PBEsol+D3(BJ) run on ZnCdSn₂O₆ (space group R3, no. 146) (remark: doubtful: it includes the strain energy of another functional's geometry) finished: mixing energy relative to CdSnO₃ and ZnSnO₃ in the R3c structure = 15.63 meV/atom